Computed values

Within optB88-vdW//r²SCAN+rVV10, the reaction [C6H6O3P]* + Ru(tmm)(CO)3 → [C6H6O3P]Ru(tmm)(CO)2* + CO (Ru(tmm)(CO)3 = tricarbonyl(trimethylenemethane)ruthenium) at a full inhibitor layer of phenylphosphonic acid (bound by PhPO3H2 + OH* → PC6H6O3* + H2O; 3.4 per nm²), less one molecule per cell, on amorphous SiO$_2$ with 4.1 OH/nm² (slab cell with a surface area of 1.45 nm²) (remark: not checked against measurements; an unconfirmed saddle; one patch of a glass that a learned potential made; the slab has a lower form) is found to have a ΔE$_{TS}$ (vs. separated reactants) of 0.60 eV and an E$_a$ from the adsorbed state of 1.64 eV.
Within transition-state theory on r²SCAN+rVV10, HfCl4 adsorbed on a full inhibitor layer of dichlorodimethylsilane (bound by SiMe2Cl2 + H* → SiC2H6Cl* + HCl; 3.3 per nm²), less one molecule per cell, on amorphous HfO2 with 6.7 OH per nm² (1.19 nm² cell) (remark: not checked against measurements; one patch of a glass that a learned potential made; with estimated vibrations) is found to have a k$_B$ T² d ln k$_{des}$/dT for molecular desorption at 250 °C of 1.19 eV, a log10 of the desorption prefactor of the molecularly adsorbed species in s⁻¹ at 250 °C of 17.9, a log10(k$_{des}$/s⁻¹) for molecular desorption at 150 °C of 3.6, a log10(k$_{des}$/s⁻¹) for molecular desorption at 250 °C of 6.4 and a log10(k$_{des}$/s⁻¹) for molecular desorption at 350 °C of 8.2.
The reaction [C3H3N2]* + Ru(tmm)(CO)3 → [C3H3N2]Ru(tmm)(CO)2* + CO (Ru(tmm)(CO)3 = tricarbonyl(trimethylenemethane)ruthenium) at a full inhibitor layer of imidazole (bound by imidazole → C3H3N2* + ½ H2; 6.1 per nm²), less one molecule per cell, on bare copper(111) (slab cell with a surface area of 1.48 nm²) was studied in rev-vdW-DF2//r²SCAN+rVV10 (remark: not checked against measurements), where its reaction energy from the separated reactants to the adsorbed products equals 0.86 eV.
The reaction F* + MoO2Cl2 → MoO2FCl2* (bound by one of its O in the place of that F) on F-terminated TiN(111) (a full F monolayer on the sites of the next N layer) (slab cell with a surface area of 0.93 nm²) was studied in RPBE//r²SCAN+rVV10 (remark: not checked against measurements; other bonds change too), where its reaction energy from the separated reactants to the adsorbed products equals 0.02 eV.
The reaction SiPh(OMe)3 → SiPh(OMe)2* + OMe* (with one of the surface's OH pulled off it and onto the Si, so that the unit has no bond to the surface; SiPh(OMe)3 = trimethoxy(phenyl)silane) on amorphous Al$_2$O$_3$ with 7.2 OH/nm² (slab cell with a surface area of 2.22 nm²) was studied in HSE06-D3(BJ)//r²SCAN+rVV10 (remark: r2SCAN+rVV10 missed its lab check on barriers; a higher saddle may lie on the way; one patch of a glass that a learned potential made; the slab has a lower form), where its E$_a$ from the adsorbed state equals 1.16 eV and its ΔE$_{TS}$ (vs. separated reactants) equals -0.54 eV.
The reaction Mo(cht)(CO)2* + H2 → MoH(CO)2(cht·H)* on β-Si3N4(0001) with 6.0 OH and 6.0 NH per nm², carrying the product of Mo(cht)(CO)3 → Mo(cht)(CO)2* + CO (supercell area 1.50 nm², p$_{gas}$ = 10 Pa) was studied in transition-state theory on rev-vdW-DF2//r²SCAN+rVV10 (remark: not checked against measurements; an approximate top, which may be no true saddle; the precursor's own reaction is doubtful; the slab has a lower form; with estimated vibrations), where its log10(k/s⁻¹) from the adsorbed state at 250 °C equals -3.1.
The reaction Ni(dmap)2 → C10H23N2NiO2* + H* (by C-H scission; Ni(dmap)2 = bis(1-dimethylamino-2-propoxo)nickel) on bare Ru(0001) (1.57 nm² cell) was studied in optB88-vdW//r²SCAN+rVV10 (remark: not checked against measurements; its electronic state is in doubt), where its energy change from isolated reactants to adsorbed products, surface annealed equals -3.60 eV.
The reaction [C6H6N]* + ZrCl4 → Cl* + [C6H6N]ZrCl3* at a full inhibitor layer of aniline (bound by aniline → C6H6N* + ½ H2; 2.7 per nm²) on bare tungsten(110) (supercell area 1.48 nm², p$_{gas}$ = 10 Pa) was studied in transition-state theory on optB88-vdW//r²SCAN+rVV10 (remark: not checked against measurements; from a constrained structure, not a true saddle; with estimated vibrations), where its log10(k/s⁻¹) from the adsorbed state at 250 °C equals 12.2.
Within transition-state theory on rev-vdW-DF2//r²SCAN+rVV10, the reaction Ta(NtBu)(NMe2)3 → Ta(NtBu)(NMe2)2* + NMe2* (Ta(NtBu)(NMe2)3 = (tert-butylimido)tris(dimethylamido)tantalum) at a full inhibitor layer of aniline (bound by aniline → C6H6N* + ½ H2; 2.6 per nm²), less one molecule per cell, on bare molybdenum(110) (supercell area 1.54 nm², p$_{gas}$ = 10 Pa) (remark: not checked against measurements; from a constrained structure, not a true saddle; its electronic state is in doubt; with estimated vibrations) is found to have an Arrhenius activation energy of the surface reaction starting from the adsorbed state at 250 °C of 0.45 eV, a log10(k/s⁻¹) from the adsorbed state at 250 °C of 5.4 and a log10 of the one-way (forward) rate per site in s⁻¹ at 250 °C, with no reverse reaction of -2.3.
Within r²SCAN+rVV10, the reaction hexyne → C6H10* (in which its C bonds to the surface's N; hexyne = 3-hexyne) on bare cubic TaN(100), distorted (1.54 nm² cell) (remark: a structure isn't fully relaxed; the ideal slab's distortion is peculiar to this cell) is found to have a QTAIM charge of the reacting Ta atom at the transition state of 1.88 e and a QTAIM charge of the reacting N atom at the transition state of -1.56 e.
The reaction Ru(tmm)(CO)3 → Ru(tmm)(CO)2* + CO (Ru(tmm)(CO)3 = tricarbonyl(trimethylenemethane)ruthenium) at a full inhibitor layer of ethanol (bound by EtOH + OH* → C2H5O* + H2O; 3.4 per nm²), less one molecule per cell, on amorphous MoO$_3$, OH coverage 4.1 nm⁻² (native MoOx model) (supercell area 1.46 nm², p$_{gas}$ = 10 Pa) was studied in transition-state theory on HSE06-D3(BJ)//r²SCAN+rVV10 (remark: not checked against measurements; from a constrained structure, not a true saddle; one patch of a glass that a learned potential made; with estimated vibrations), where its log10(k/s⁻¹) from the adsorbed state at 250 °C equals -2.8.